DFT results

Within DFT (r2SCAN), a dilute Pt impurity in oP10-CrB4 (remark: it replaces Cr) is found to have a heat of solution at saturation of 2.67 eV and a change of volume of 6.7 Å³ per solute atom. A dilute Si solute in TaW (Fd-3m) was studied in DFT (r2SCAN) (remark: it replaces Ta), where its heat of solution at saturation equals 1.87 eV and its change of volume equals -4.1 Å³ per solute atom. Dilute C(Ge) in L12 Mn3Ge (Pm-3m) was studied in DFT (r2SCAN), where its heat of solution at saturation equals 2.96 eV, its change of volume equals -2.5 Å³ per solute atom and its solute moment equals 0.3 μB. Within DFT (r2SCAN), a dilute Mo impurity in tetragonal BaIn4 (I4/mmm) (remark: it replaces In) is found to have a heat of solution at saturation of 2.18 eV, a change of volume of -11.3 Å³ per solute atom and a solute moment of 2.3 μB. Within DFT (r2SCAN), a dilute Sn impurity in Nb2AlC MAX phase (P6_3/mmc) (remark: it replaces Al) is found to have a heat of solution at saturation of -0.11 eV and a change of volume of 6.4 Å³ per solute atom. A dilute Y impurity in Cu3Au-type NiPt3 was studied in DFT (r2SCAN) (remark: it replaces Ni), where its heat of solution at saturation equals 1.09 eV and its change of volume equals 12.7 Å³ per solute atom. A dilute Se solute in Mn6Ge2B (P-62m) was studied in DFT (r2SCAN) (remark: it replaces Ge), where its heat of solution at saturation equals 1.35 eV and its change of volume equals 0.5 Å³ per solute atom. A dilute Si impurity in cubic YCu6O8 (Fm-3m) was studied in DFT (r2SCAN) (remark: it replaces Cu), where its heat of solution at saturation equals 3.72 eV and its change of volume equals 2.3 Å³ per solute atom. Within DFT (r2SCAN), a dilute Si impurity in rhombohedral Ca2RhCu3 (R-3m) (remark: it replaces Cu) is found to have a heat of solution at saturation of 0.71 eV and a change of volume of 1.1 Å³ per solute atom. Within DFT (r2SCAN), a dilute Mn impurity in rhombohedral Ir3Se8 (R-3) (remark: it replaces Ir) is found to have a heat of solution at saturation of 0.19 eV, a change of volume of 5.3 Å³ per solute atom and a solute moment of 4.0 μB. A dilute Mg solute in Mn3Pd5 (Cmmm) was studied in DFT (r2SCAN) (remark: it replaces Mn), where its heat of solution at saturation equals 0.07 eV and its change of volume equals 1.5 Å³ per solute atom. A dilute Mn impurity in epsilon-TaN (P-62m) was studied in DFT (r2SCAN) (remark: it replaces Ta), where its heat of solution at saturation equals 0.44 eV, its change of volume equals -1.5 Å³ per solute atom and its solute moment equals 3.3 μB. Within DFT (r2SCAN), a dilute Zn solute in Y8Si11 (Imm2) (remark: it replaces Si) is found to have a heat of solution at saturation of 0.09 eV and a change of volume of 4.8 Å³ per solute atom. Within DFT (r2SCAN), a dilute Mn impurity in L12 Ni3Pt (Pm-3m) (remark: it replaces Ni) is found to have a heat of solution at saturation of 0.23 eV, a change of volume of 3.1 Å³ per solute atom and a solute moment of 3.7 μB. Within DFT (r2SCAN), a dilute P impurity in tetragonal YC2 (remark: it replaces C) is found to have a heat of solution at saturation of 3.28 eV, a change of volume of 9.6 Å³ per solute atom and a strongest binding with a neighbouring vacancy of 3.38 eV. Within DFT (r2SCAN), a dilute In impurity in C40 TaSi2 (remark: it replaces Si) is found to have a heat of solution at saturation of 1.63 eV and a change of volume of 9.5 Å³ per solute atom.